DFT results

Within DFT (r2SCAN), Pt_Hf in ordered Hf₀.₅Zr₀.₅O₂ (P2₁) (an ordered alloy) is found to have a nearest-neighbour Pt–O distance, charge state +2 of 1.89 Å, a displacement of Pt from the lattice site in charge state +2 of 0.33 Å, a nearest-neighbour Pt–O distance, charge state +1 of 1.93 Å, a displacement of Pt from the lattice site in charge state +1 of 0.34 Å, a nearest-neighbour Pt–O distance, charge state -2 of 1.98 Å and a displacement of Pt from the lattice site in charge state -2 of 0.88 Å.

Within DFT (r2SCAN), the (O_P + O_P) complex in zincblende gallium(III) phosphide (charge -2, C1 symmetry, local vibrational mode: the 2nd highest of 5, shared by the defect's O and O) (remark: the cell may be too small) is found to have a harmonic frequency ω of 503 cm⁻¹, a harmonic frequency calculated in the 64-atom host supercell with one k-point of 504 cm⁻¹ and a harmonic frequency with ¹⁸O replacing ¹⁶O at both O sites of the defect of 476 cm⁻¹.

Within PBEsol on rescaled r2SCAN geometries, diffusion of interstitial boron in tantalum hemicarbide (P3̄m1) (remark: not checked against measurements; a lower path may have been missed) is found to have a migration barrier for 3D diffusion without ZPE correction of 3.98 eV and an activation energy for three-dimensional migration including r2SCAN zero-point energy of 3.97 eV.

The etch step (*Si)2(*SiCl)SiCl + Cl(g) → (*Si)2SiCl2 + *SiCl• (Cl• breaking the Si-Si dimer bond; biaxially strained by -2%) on Si(100) 2×1 with both atoms of every dimer bearing one Cl (1.14 nm² cell) was studied in HSE06-D3(BJ)//r2SCAN+rVV10 (remark: this method missed its lab check on barriers; a barrierless path may exist; its electronic state is in doubt; semilocal DFT tends to lower or remove radicals' barriers; the saddle may be that of another motion), where its activation barrier relative to the adsorbed state equals 0.09 eV and its overall barrier (largest rise from any state to a later one) equals 0.09 eV.

Zr(N(CH3)2)2 adsorbed on Al-terminated D023-ZrAl3(110) was studied in rev-vdW-DF2, where its net Bader charge of the adsorbate equals -0.41 e, its adsorption-induced work function change at a coverage of one adsorbate per 1.47 nm² equals -0.88 eV and its top harmonic vibrational frequency of the adsorbed species equals 2994 cm⁻¹.

Within r2SCAN+rVV10, the reaction Ge* + WF6(g) → [1 W in Ge's place, with 2 F adsorbed]* + GeF4(g) at a top Ge atom (originally bonded to 5 O) on clean rutile GeO₂(110) surface (1.43 nm² cell) (remark: not checked against measurements; sensitive to the slab's thickness) is found to have a ΔE_conv of -0.73 eV.

A Si atom (in C3H9Si; bonded to 3 C, and to O of the surface) of reacted SiMe3Cl (split into C3H9Si (on O) and Cl (on La)) on hexagonal La₂O₃(0001) hydroxylated to 10.0 OH groups/nm² (coverage 0.83 per nm²) was studied in HSE06 ΔSCF on r2SCAN+rVV10 geometries (remark: its lab check passed, but had no case like this; one of several forms of this termination; the surface is metastable, as it has a lower form; other products may be lower; a little less sure, as it converged slowly), where its Si 2p3/2 BE (vs. E_vac of the adsorbate-free surface, one-point calibration to experiment) equals 104.30 eV.

Within PBEsol on HSE06 geometries, the (Hf_Y + Hᵢ) complex in bixbyite yttrium(III) oxide (charge -1, spin 1/2, on the Y site with 6 O at a mean 2.28 Å, about C1 symmetry, nucleus: O with 4 Y at 2.21 to 2.30 Å, 2.25 Å from the atom with the most spin) (remark: the sign means little, as η is near 1) is found to have a ¹⁷O quadrupolar coupling constant CQ of -0.87 MHz.

Within PBEsol ΔSCF on r2SCAN geometries, the (Zn_Al + Va_N) complex in wurtzite aluminum nitride (charge -2, atom: Al with 3 N at 1.90 to 1.94 Å and 1 Zn at 2.62 Å, 1.9 Å from the defect) (remark: such values missed their lab check, which had only other elements) is found to have an EB(Al 2p) − EB(Al 2p, perfect crystal) of -1.62 eV.

The (Sr_Hf + Y_Hf) complex in hafnium dioxide (Pca2₁) (charge 0, spin 1/2, about C1 symmetry, nucleus: Hf with 7 O at 2.06 to 2.20 Å, 2.12 Å from the atom with the most spin) was studied in r2SCAN on HSE06 geometries (remark: a lower, rearranged state exists; the electron may be partly the host's own; the isotropic part lacks core polarization), where its isotropic hyperfine coupling constant of ¹⁷⁷Hf equals -20.6 MHz and its ¹⁷⁷Hf dipolar HFC A_dip (A∥ = A_iso + 2A_dip) equals 0.53 MHz.

A W atom (in Cl4W; bonded to 4 Cl, and to 5 Ti of the surface) of the adsorbed product of the step WCl5 → WCl4* + Cl* on uncovered (0001) face of titanium (coverage 0.84 per nm²) was studied in RPBE ΔSCF on r2SCAN+rVV10 geometries (remark: its lab check passed, but had no case like this; its calibration, in a metal, may not carry over; the product may have lower forms; less sure for a transition metal in a compound), where its W 4f7/2 core-level binding energy relative to EF (calibrated against one experimental peak) equals 31.25 eV.

Within harmonic transition-state theory on rev-vdW-DF2, the elementary step CCNH* + * → CCN* + H* on Pt(111) (remark: this method missed its lab check on barriers) is found to have a log₁₀ of the forward rate constant kf (s⁻¹) at 200 °C of 3.5, a log₁₀ of the forward rate constant kf (s⁻¹) at 300 °C of 5.2, a log₁₀ of the forward rate constant kf (s⁻¹) at 400 °C of 6.4 and a 300 °C reverse rate constant per site at unit coverages, log10(k/s⁻¹) of 3.4.